Computed values

LAK on r2SCAN geometries run on ZnTe (F-43m) with P on 3.12% of the Te sites (5.6×10²⁰ cm⁻³), periodic array of neutral dopants, at the undoped r2SCAN+rVV10 lattice, no spin-orbit coupling (remark: not checked against measurements) finished: Fermi level below the valence band edge = 0.156 eV, Fermi level below the conduction band edge = 2.255 eV
r²SCAN run on In-site-doped InP (F-43m) with 6.1×10²⁰ Ca atoms per cm³ (3.12% of that sublattice), periodic dopant array, charge state q = 0, cell fixed to the undoped r2SCAN+rVV10 lattice, no SOC (remark: not checked against measurements) finished: Fermi level below the valence band edge (undoped host with as many holes in jellium) = 0.175 eV
HSE06 on r2SCAN geometries run on heavily mercury-doped GaAs (F-43m, 1.4×10²¹ dopant atoms/cm³ on 6.25% of the gallium sites), periodic dopants in the neutral charge state, lattice vectors of the r2SCAN-relaxed undoped host, spin-orbit effects omitted (remark: not checked against measurements) finished: Fermi level below the valence band edge = 0.310 eV, Fermi level below the conduction band edge = 1.456 eV
LAK on r2SCAN geometries run on GaAlAs2 in the P-4m2 structure with 3.12% substitution of As by Si (6.8×10²⁰ cm⁻³), periodically doped ordered alloy, neutral impurities, r2SCAN cell parameters from before doping, excluding SOC (remark: not checked against measurements) finished: Fermi level below the valence band edge (undoped host with as many holes in jellium) = 0.185 eV